Calculated properties

anti-Ruddlesden-Popper Sr4P2O [I4/mmm], +4.5% biaxial strain in the (001) plane, other dimensions held
functional: revPBE+D3(BJ)
conduction-band effective mass: 0.34 m_0

TiRuO3 [R3c]
functional: DFT (PBE)
conduction-band effective mass: 1.32 m_0

Al3As2Sb [P3m1]
functional: DFT (PBE)
remark: doubtful
conduction-band effective mass: 0.11 m_0

Ta3N5 [Cmcm]
functional: DFT (PBEsol)
conduction-band effective mass: 0.38 m_0